Computed values

## Y(SeO3)F (space group No. 11), electrons as charge carriers
r2SCAN with spin–orbit coupling results
S (300 K, doping 1e+18 cm⁻³): -592 μV/K
S (300 K, doping 1e+19 cm⁻³): -395 μV/K
S (300 K, doping 1e+20 cm⁻³): -204 μV/K
S (300 K, doping 1e+21 cm⁻³): -63 μV/K

## LiYCu2P2 (space group No. 164), holes in the valence band
HSE06 with spin–orbit coupling results
S (300 K, doping 1e+18 cm⁻³): -12 μV/K
S (300 K, doping 1e+19 cm⁻³): -12 μV/K
S (300 K, doping 1e+20 cm⁻³): -8 μV/K
S (300 K, doping 1e+21 cm⁻³): 26 μV/K

## Ca2P2Se6 (space group P21/c), electrons
HSE06 with spin–orbit coupling results
S (300 K, doping 1e+18 cm⁻³): -617 μV/K
S (300 K, doping 1e+19 cm⁻³): -420 μV/K
S (300 K, doping 1e+20 cm⁻³): -230 μV/K
S (300 K, doping 1e+21 cm⁻³): -87 μV/K

## BaSrMgSi2O7 (space group P21), electrons
r2SCAN with spin–orbit coupling results
S (300 K, doping 1e+18 cm⁻³): -395 μV/K
S (300 K, doping 1e+19 cm⁻³): -205 μV/K
S (300 K, doping 1e+20 cm⁻³): -64 μV/K

## CaNb2O6 (space group No. 60), electrons as charge carriers
r2SCAN with spin–orbit coupling results
remark: The electrons are so heavy that they may hop rather than move in bands, which the calculation assumes
S (300 K, doping 1e+18 cm⁻³): -791 μV/K
S (300 K, doping 1e+19 cm⁻³): -593 μV/K
S (300 K, doping 1e+20 cm⁻³): -394 μV/K
S (300 K, doping 1e+21 cm⁻³): -197 μV/K

## α-Hg2MoO4 (space group No. 15), electrons as charge carriers
r2SCAN with spin–orbit coupling results
S (300 K, doping 1e+18 cm⁻³): -588 μV/K
S (300 K, doping 1e+19 cm⁻³): -390 μV/K
S (300 K, doping 1e+20 cm⁻³): -195 μV/K
S (300 K, doping 1e+21 cm⁻³): -64 μV/K

## defect chalcopyrite HgGa2Se4 (space group I-4), holes
HSE06 with spin–orbit coupling results
S (300 K, doping 1e+18 cm⁻³): 412 μV/K
S (300 K, doping 1e+19 cm⁻³): 235 μV/K
S (300 K, doping 1e+20 cm⁻³): 129 μV/K
S (300 K, doping 1e+21 cm⁻³): 61 μV/K

## CaSeO4 (space group No. 64), holes in the valence band
HSE06 with spin–orbit coupling results
S (300 K, doping 1e+18 cm⁻³): 700 μV/K
S (300 K, doping 1e+19 cm⁻³): 502 μV/K
S (300 K, doping 1e+20 cm⁻³): 309 μV/K
S (300 K, doping 1e+21 cm⁻³): 139 μV/K

## ZnAl2SeS3 (space group No. 1), holes in the valence band
HSE06 with spin–orbit coupling results
S (300 K, doping 1e+18 cm⁻³): 628 μV/K
S (300 K, doping 1e+19 cm⁻³): 431 μV/K
S (300 K, doping 1e+20 cm⁻³): 247 μV/K
S (300 K, doping 1e+21 cm⁻³): 106 μV/K

## Ba4RhSbO8 (space group Cmmm), electrons
HSE06 with spin–orbit coupling results
S (300 K, doping 1e+18 cm⁻³): -554 μV/K
S (300 K, doping 1e+19 cm⁻³): -356 μV/K
S (300 K, doping 1e+20 cm⁻³): -159 μV/K
S (300 K, doping 1e+21 cm⁻³): -24 μV/K

## KAsF6 (space group No. 148), holes in the valence band
HSE06 with spin–orbit coupling results
remark: The holes are so heavy that they may hop rather than move in bands, which the calculation assumes
S (300 K, doping 1e+18 cm⁻³): 782 μV/K
S (300 K, doping 1e+19 cm⁻³): 584 μV/K
S (300 K, doping 1e+20 cm⁻³): 387 μV/K
S (300 K, doping 1e+21 cm⁻³): 197 μV/K

## C12H16Br2N2Na2O7S2 (space group No. 5), electrons as charge carriers
HSE06 with spin–orbit coupling results
remark: The electrons are so heavy that they may hop rather than move in bands, which the calculation assumes
S (300 K, doping 1e+18 cm⁻³): -765 μV/K
S (300 K, doping 1e+19 cm⁻³): -566 μV/K
S (300 K, doping 1e+20 cm⁻³): -368 μV/K
S (300 K, doping 1e+21 cm⁻³): -163 μV/K

## CaCuN (space group No. 131), electrons as charge carriers
HSE06 with spin–orbit coupling results
S (300 K, doping 1e+18 cm⁻³): -529 μV/K
S (300 K, doping 1e+19 cm⁻³): -342 μV/K
S (300 K, doping 1e+20 cm⁻³): -168 μV/K
S (300 K, doping 1e+21 cm⁻³): -30 μV/K

## ordered CdTe0.2Se0.8 (space group No. 156), holes in the valence band
HSE06 with spin–orbit coupling results
S (300 K, doping 1e+18 cm⁻³): 332 μV/K
S (300 K, doping 1e+19 cm⁻³): 142 μV/K
S (300 K, doping 1e+20 cm⁻³): 43 μV/K

## Cs2KAl3F12 (space group No. 166), electrons as charge carriers
HSE06 with spin–orbit coupling results
S (300 K, doping 1e+18 cm⁻³): -402 μV/K
S (300 K, doping 1e+19 cm⁻³): -212 μV/K
S (300 K, doping 1e+20 cm⁻³): -68 μV/K

## InTe (space group R-3m), holes
HSE06 with spin–orbit coupling results
S (300 K, doping 1e+18 cm⁻³): 349 μV/K
S (300 K, doping 1e+19 cm⁻³): 169 μV/K
S (300 K, doping 1e+20 cm⁻³): 54 μV/K

## β-quartz-type BeF2, holes in the valence band
r2SCAN with spin–orbit coupling results
remark: The holes are so heavy that they may hop rather than move in bands, which the calculation assumes
S (300 K, doping 1e+18 cm⁻³): 852 μV/K
S (300 K, doping 1e+19 cm⁻³): 653 μV/K
S (300 K, doping 1e+20 cm⁻³): 455 μV/K
S (300 K, doping 1e+21 cm⁻³): 258 μV/K

## AgAlSeS (space group I212121), holes
r2SCAN with spin–orbit coupling results
S (300 K, doping 1e+18 cm⁻³): 618 μV/K
S (300 K, doping 1e+19 cm⁻³): 423 μV/K
S (300 K, doping 1e+20 cm⁻³): 251 μV/K
S (300 K, doping 1e+21 cm⁻³): 135 μV/K

## Ba2SrF6 (space group Immm), holes
HSE06 with spin–orbit coupling results
remark: The holes are so heavy that they may hop rather than move in bands, which the calculation assumes
S (300 K, doping 1e+18 cm⁻³): 813 μV/K
S (300 K, doping 1e+19 cm⁻³): 615 μV/K
S (300 K, doping 1e+20 cm⁻³): 416 μV/K
S (300 K, doping 1e+21 cm⁻³): 219 μV/K

## Al3O3N (space group No. 166), holes in the valence band
HSE06 with spin–orbit coupling results
S (300 K, doping 1e+18 cm⁻³): 698 μV/K
S (300 K, doping 1e+19 cm⁻³): 501 μV/K
S (300 K, doping 1e+20 cm⁻³): 307 μV/K
S (300 K, doping 1e+21 cm⁻³): 138 μV/K

## ordered Hf0.875Zr0.125O2 (space group No. 2), holes in the valence band
r2SCAN with spin–orbit coupling results
S (300 K, doping 1e+18 cm⁻³): 678 μV/K
S (300 K, doping 1e+19 cm⁻³): 480 μV/K
S (300 K, doping 1e+20 cm⁻³): 285 μV/K
S (300 K, doping 1e+21 cm⁻³): 98 μV/K

## MgMoO4·H2O (space group P-1), holes
HSE06 with spin–orbit coupling results
remark: The holes are so heavy that they may hop rather than move in bands, which the calculation assumes
S (300 K, doping 1e+18 cm⁻³): 791 μV/K
S (300 K, doping 1e+19 cm⁻³): 593 μV/K
S (300 K, doping 1e+20 cm⁻³): 394 μV/K
S (300 K, doping 1e+21 cm⁻³): 198 μV/K

## KNaMg2Si4O10F2 (space group C2/m), holes
r2SCAN with spin–orbit coupling results
remark: The holes are so heavy that they may hop rather than move in bands, which the calculation assumes
S (300 K, doping 1e+18 cm⁻³): 740 μV/K
S (300 K, doping 1e+19 cm⁻³): 542 μV/K
S (300 K, doping 1e+20 cm⁻³): 344 μV/K
S (300 K, doping 1e+21 cm⁻³): 148 μV/K

## Y2Si3O3N4 (space group P-421m), electrons
HSE06 with spin–orbit coupling results
S (300 K, doping 1e+18 cm⁻³): -437 μV/K
S (300 K, doping 1e+19 cm⁻³): -244 μV/K
S (300 K, doping 1e+20 cm⁻³): -87 μV/K
S (300 K, doping 1e+21 cm⁻³): -21 μV/K